Computed values

| crystal | case | functional | remark | stable charge state throughout the Si band gap [e] |
|---|---|---|---|---|
| a Si dangling bond (backed by three O) with added CH3 near the interface of SiO2 on Si(001) | 3.1 Å into the amorphous SiO2 from interface 1 | DFT (r2SCAN) | one site in one model; shallow levels aren't counted; a lower structure may be missing | 0.00 |